Calculated properties

Ge2Si3C7 (Amm2) | r2SCAN+rVV10 | lattice constant a: 6.723 Å | lattice constant b: 2.923 Å | lattice constant c: 16.49 Å | density: 3.214 g/cm³ | mean distance to the nearest neighbour: 1.621 Å | shortest distance from Ge to its first shell of neighbours: 1.782 Å
SnAg2SrS3Se (P1), -1.5% strain applied along the [010] axis | HSE06 | lattice constant a: 6.404 Å | lattice constant b: 6.316 Å | lattice constant c: 6.423 Å | density: 4.952 g/cm³ | mean distance to the nearest neighbour: 2.525 Å | shortest distance from Sr to its first shell of neighbours: 3.157 Å
Pb2Cd4Se3Te3 (Cm), at 4.5 GPa | PBEsol | lattice constant a: 7.132 Å | lattice constant b: 12.48 Å | lattice constant c: 8.128 Å | density: 7.271 g/cm³ | mean distance to the nearest neighbour: 2.697 Å | shortest distance from Se to its first shell of neighbours: 2.557 Å
Mg4Ca3BaP4H4 (I4mm) | r2SCAN | lattice constant a: 5.873 Å | lattice constant c: 17.36 Å | density: 2.678 g/cm³ | mean distance to the nearest neighbour: 2.462 Å
Au2Ti2C (R-3m) | r2SCAN | lattice constant a: 3.076 Å | lattice constant c: 26.89 Å | density: 11.34 g/cm³ | mean distance to the nearest neighbour: 2.386 Å
In3Au4Sb3 (P3m1), -2% (0001) biaxial strain | r2SCAN | lattice constant a: 4.494 Å | lattice constant c: 13.62 Å | density: 10.44 g/cm³ | mean distance to the nearest neighbour: 2.812 Å | shortest distance from Au to its first shell of neighbours: 2.773 Å | longest distance from Au to its first shell of neighbours: 3.053 Å
MgTiIrAl (F-43m) | HSE06 | lattice constant a: 6.192 Å | density: 8.152 g/cm³ | mean distance to the nearest neighbour: 2.681 Å
WMoNbSSe5 (Cm), +1.2% (001) biaxial strain | r2SCAN+D3(BJ) | lattice constant a: 17.59 Å | lattice constant b: 3.382 Å | lattice constant c: 6.594 Å | density: 7.080 g/cm³ | mean distance to the nearest neighbour: 2.502 Å | shortest distance from Se to its first shell of neighbours: 2.533 Å